First-principles data

indium phosphide, Be–P defect pair (Be_In–P_In), charge -1, atom: P with 3 In at 2.49 to 2.51 Å and 1 P at 2.85 Å, 2.9 Å from the defect
functional: r²SCAN ΔSCF
remark: such values missed their lab check, which had only other elements; one k-point can split like atoms by about 0.3 eV
P 2p core-level shift (CLS) referenced to the ideal bulk crystal: -0.99 eV
initial-state contribution to the P 2p core-level shift relative to the perfect crystal: -0.85 eV
core-hole screening component of the phosphorus 2p XPS chemical shift vs. the defect-free crystal: -0.14 eV

gallium phosphide, Ga-site Re (Re_Ga), charge 0, atom: P with 1 Re at 2.29 Å and 3 Ga at 2.38 to 2.39 Å, 2.3 Å from the defect
functional: r²SCAN ΔSCF
remark: such values missed their lab check, which had only other elements; one k-point can split like atoms by about 0.3 eV
P 2p core-level shift (CLS) referenced to the ideal bulk crystal: 0.07 eV
initial-state contribution to the P 2p core-level shift relative to the perfect crystal: 0.09 eV
core-hole screening component of the phosphorus 2p XPS chemical shift vs. the defect-free crystal: -0.02 eV